crystal & case & method & remark & result \\
\hline
polar o-phase (Pca21) HfO$_{2}$ (111) film with 5 layers of metal ions and vacuum on both sides & polar axis c, with 1 × (3 O replaced by 2 N) on each face per 45 Å² cell & r2SCAN+rVV10 & not checked against measurements & effective co-ordination number of cation layer 1, counting inwards from the face with positive bound polarisation charge 5.4; effective co-ordination number of cation layer 2, counting inwards from the face with positive bound polarisation charge 6.4; effective co-ordination number of cation layer 3, counting inwards from the face with positive bound polarisation charge 6.8; effective co-ordination number of cation layer 4, counting inwards from the face with positive bound polarisation charge 6.6; effective co-ordination number of cation layer 5, counting inwards from the face with positive bound polarisation charge 5.2 \\
polar o-phase (Pca21) ZrO$_{2}$ (101) film with 8 layers of metal ions and vacuum on both sides & polar axis c, 1×2 cell, with 1 × (O²⁻ added on the positive face and O²⁻ taken off on the negative face) per 74 Å² cell & r2SCAN+rVV10 & not checked against measurements & effective co-ordination number of cation layer 1, counting inwards from the face with positive bound polarisation charge 4.8; effective co-ordination number of cation layer 2, counting inwards from the face with positive bound polarisation charge 6.4; effective co-ordination number of cation layer 3, counting inwards from the face with positive bound polarisation charge 6.8; effective co-ordination number of cation layer 4, counting inwards from the face with positive bound polarisation charge 6.8; effective co-ordination number of cation layer 5, counting inwards from the face with positive bound polarisation charge 6.8; effective co-ordination number of cation layer 6, counting inwards from the face with positive bound polarisation charge 6.7 \\
polar o-phase (Pca21) Hf$_{0.5}$Zr$_{0.5}$O$_{2}$ (100) film with 4 layers of metal ions and vacuum on both sides & polar axis c, Hf and Zr in alternate planes, in-plane lattice relaxed, with areas as cut, bare, faces named by its polarization as cut & r2SCAN+rVV10 & not checked against measurements; the film left that phase as it relaxed, and what it became depends on the search & effective co-ordination number of cation layer 1, counting inwards from the face with positive bound polarisation charge 5.2; effective co-ordination number of cation layer 2, counting inwards from the face with positive bound polarisation charge 6.2; effective co-ordination number of cation layer 3, counting inwards from the face with positive bound polarisation charge 6.2; effective co-ordination number of cation layer 4, counting inwards from the face with positive bound polarisation charge 5.2 \\